Calculated properties

hexagonal ordered Hf<sub>0.5</sub>Zr<sub>0.5</sub>N (space group P-6m2), biaxially strained by +2.4% in the (0001) plane
functional: PBEsol
near-Fermi-level density of states (DOS, window half-width ≈ 0.2 eV): 0.244 states/eV per atom
elastic strain energy: 24.38 meV/atom
avg. in-plane stress (+ = tension): 14.08 GPa

trigonal MoTaSe<sub>2</sub>Te<sub>2</sub> (space group P3m1), (0001) plane strained biaxially by +2.4%, remaining dimensions unchanged
functional: WC
near-Fermi-level density of states (DOS, window half-width ≈ 0.2 eV): 0.511 states/eV per atom

monoclinic PtCrS<sub>4</sub> (space group P2/m)
functional: rev-vdW-DF2
near-Fermi-level density of states (DOS, window half-width ≈ 0.2 eV): 0.437 states/eV per atom
degree of spin polarisation around E<sub>F</sub>: 41.44 %
largest on-site spin moment: 2.495 μB

cubic BiTl (space group Pm-3m)
functional: PBEsol
near-Fermi-level density of states (DOS, window half-width ≈ 0.2 eV): 0.554 states/eV per atom
average electron speed at the Fermi level: 11.54 10⁵ m/s